CoNpB4 (Pbam, orthorhombic) | GGA-PBEsol | ρ: 10.29 g/cc | total density of states (TDOS) at EF: 0.51 per eV per atom
NaOH·4H2O (Imm2, orthorhombic) | r²SCAN+rVV10 | ρ: 1.40 g/cc | decomposition energy ΔEd (compound minus competing phases): 26 meV/atom | cohesive energy: 3.57 eV/atom
Sc2AuCsS4 (P-3m1, trigonal) | r²SCAN | ρ: 4.66 g/cc | decomposition energy ΔEd (compound minus competing phases): 80 meV/atom | cohesive energy: 4.67 eV/atom
FeMn4Sb4 (P-6m2, hexagonal) | r²SCAN | ρ: 7.07 g/cc | decomposition energy ΔEd (compound minus competing phases): 86 meV/atom | cohesive energy: 3.21 eV/atom | total density of states (TDOS) at EF: 0.40 per eV per atom